Relaxed structures from a DFT study of the aqueous cleavage of the Si-C bond of SiF3-C≡CH (a cluster model of a low-k film, as made or after a plasma) by OH⁻; 3 further explicit waters

They can include metastable forms and fragments. Learned potentials proposed many of the starting structures.

The reactants' complex (2 C, 3 F, 8 H, 4 O and 1 Si atoms, charge -1, singlet), relaxed in B3LYP-D4 in a continuum of water:
18
pbc="F F F"
C -2.689 0.944 -0.733
C -1.584 0.809 -1.225
Si 0.028 0.631 -1.956
F 0.481 -0.882 -2.068
F 0.063 1.222 -3.429
F 1.146 1.405 -1.14
O 0.608 -0.872 1.453
O 0.011 1.625 1.941
O -1.304 -2.323 0.427
O 2.937 -0.869 0.276
H -3.669 1.063 -0.294
H 0.762 -1.248 2.332
H 0.415 2.133 1.223
H 0.244 0.655 1.736
H -0.565 -1.743 0.823
H -1.924 -1.694 0.032
H 3.015 0.006 -0.129
H 2.026 -0.863 0.731

The products' complex (2 C, 3 F, 8 H, 4 O and 1 Si atoms, charge -1, singlet), relaxed in B3LYP-D4 in a continuum of water:
18
pbc="F F F"
C -2.232 2.385 1.282
C -1.626 2.575 0.25
Si 1.093 -0.654 1.149
F 0.976 -2.256 0.62
F 1.229 0.957 1.723
F 1.532 -1.189 2.641
O -0.535 -0.443 0.815
O -1.336 -1.112 -1.735
O 2.285 -0.382 0.002
O 1.354 -1.006 -2.608
H -2.773 2.22 2.2
H -0.87 0.457 0.972
H -1.109 -0.919 -0.794
H -1.696 -2.012 -1.726
H -1.086 2.743 -0.668
H 2.631 0.523 0.013
H 1.764 -0.807 -1.74
H 0.398 -1.081 -2.395

An intermediate (2 C, 3 F, 8 H, 4 O and 1 Si atoms, charge -1, singlet), relaxed in B3LYP-D4 in a continuum of water:
18
pbc="F F F"
C -0.57 2.673 -1.566
C -0.432 1.477 -1.763
Si -0.231 -0.341 -2.045
F 0.863 -0.827 -3.177
F 1.08 -0.352 -0.886
F -1.434 -0.316 -3.249
O 1.363 1.291 1.247
O -0.283 -2.451 1.249
O -1.08 -1.465 -1.184
O -0.023 -0.323 2.967
H -0.695 3.73 -1.394
H 0.913 2.12 1.021
H -0.187 -1.704 1.893
H 0.586 -2.879 1.234
H -0.696 -1.775 -0.329
H 1.275 0.739 0.439
H 0.442 0.336 2.394
H -0.891 0.069 3.151

An intermediate (2 C, 3 F, 8 H, 4 O and 1 Si atoms, charge -1, singlet), relaxed in B3LYP-D4 in a continuum of water:
18
pbc="F F F"
C 0.828 2.794 0.893
C 0.094 1.883 0.493
Si 2.114 -1.322 0.691
F 1.959 -0.824 -0.814
F 2.919 -0.173 1.446
F 3.121 -2.556 0.633
O 0.768 -1.755 1.386
O -2.475 -1.122 -1.193
O -0.827 0.879 -2.008
O -1.319 -0.405 1.224
H 1.465 3.593 1.242
H -0.136 -1.204 1.33
H -2.116 -1.961 -1.521
H -1.905 -0.42 -1.6
H -1.265 1.631 -2.435
H -0.53 1.226 -1.112
H -1.803 -0.733 0.427
H -0.891 0.468 0.916

An intermediate (2 C, 3 F, 8 H, 4 O and 1 Si atoms, charge -1, singlet), relaxed in B3LYP-D4 in a continuum of water:
18
pbc="F F F"
C 3.37 -0.63 -1.854
C 2.334 -0.759 -1.218
Si 0.719 -0.954 -0.245
F 1.372 -2.13 0.811
F 0.132 -2.211 -1.24
F 1.098 0.255 0.886
O -0.949 -1.271 0.843
O -0.212 0.22 -1.131
O -1.288 2.441 -0.153
O -1.952 0.909 1.979
H 4.282 -0.515 -2.416
H -0.779 -1.91 1.554
H -0.842 1.644 -0.56
H -0.683 -0.164 -1.883
H -0.577 3.079 0.01
H -1.772 1.577 1.266
H -2.917 0.876 2.065
H -1.337 -0.456 1.286
